First-principles data

At the HSE06-D3(BJ)//r2SCAN+rVV10 level, the reaction O-[C3H9Si]* + Ta(NtBu)(NMe2)3 → O-Ta(NtBu)(NMe2)2* + [C3H9Si]NMe2 (Ta(NtBu)(NMe2)3 = (tert-butylimido)tris(dimethylamido)tantalum) at a full inhibitor layer of (dimethylamino)trimethylsilane (bound by SiMe3(NMe2) + H* → SiC3H9* + C2H7N; 2.8 per nm²), less one molecule per cell, on amorphous SiO2 with 4.1 OH per nm² (1.45 nm² cell) (remark: not checked against measurements; one patch of a glass that a learned potential made; the slab has a lower form) shows a ΔE, separated reactants → adsorbed products of 0.72 eV and a reaction energy to the fully separated products, referenced to the separated reactants of 0.16 eV.

At the optB88-vdW//r2SCAN+rVV10 level, the reaction [C5H7O2]* + Hf(NO3)4 → NO3* + [C5H7O2]Hf(NO3)3* at a full inhibitor layer of acetylacetone (enol) (bound by Hacac + OH* → C5H7O2* + H2O; 3.3 per nm²) on amorphous HfO2 with 6.7 OH/nm² (surface cell area 1.19 nm²) (remark: not checked against measurements; one patch of a glass that a learned potential made) shows a ΔE, separated reactants → adsorbed products of -1.10 eV.

According to optB88-vdW//r2SCAN+rVV10, the reaction Al(iBu)3 → C12H26Al* + H* (by C-H scission; Al(iBu)3 = triisobutylaluminium) at a full inhibitor layer of aniline (bound by aniline → C6H6N* + ½ H2; 5.4 per nm²) on bare Cu(111) surface (surface cell area 1.48 nm²) (remark: not checked against measurements; a surface atom is drawn up, over an unknown barrier; other bonds change too) has a ΔE, separated reactants → adsorbed products of 0.52 eV.

At the rev-vdW-DF2//r2SCAN+rVV10 level, the reaction C6H5* + H2 → C6H6 + H* at a full inhibitor layer of C6H6 (bound by C6H6 → C6H5* + ½ H2; 2.7 per nm²) on bare W(110) surface (surface cell area 1.48 nm²) (remark: r2SCAN+rVV10 missed its lab check on layers' densities and losses) shows a ΔE, separated reactants → adsorbed products of -0.99 eV, a reaction energy to the fully separated products, referenced to the separated reactants of 1.17 eV and a desorption energy of the gaseous by-product of 2.16 eV.

At the rev-vdW-DF2//r2SCAN+rVV10 level, the reaction Ru(tmm)(CO)3 → Ru(tmm)(CO)2* + CO (Ru(tmm)(CO)3 = tricarbonyl(trimethylenemethane)ruthenium) at a full inhibitor layer of aniline (bound by aniline + OH* → C6H6N* + H2O; 2.7 per nm²) on native oxide of molybdenum, modeled as amorphous MoO3 with 4.1 OH per nm² (surface cell area 1.46 nm²) (remark: not checked against measurements; one patch of a glass that a learned potential made) shows a ΔE, separated reactants → adsorbed products of 0.64 eV.

At the r2SCAN+rVV10 level, the reaction [C6H5S]* + MoCl5 → Cl* + [C6H5S]MoCl4* at a full inhibitor layer of benzenethiol (bound by PhSH → C6H5S* + ½ H2; 2.8 per nm²) on bare TiN(100) slab (surface cell area 1.78 nm²) (remark: not checked against measurements) shows a reaction energy to the fully separated products, referenced to the separated reactants of 0.33 eV.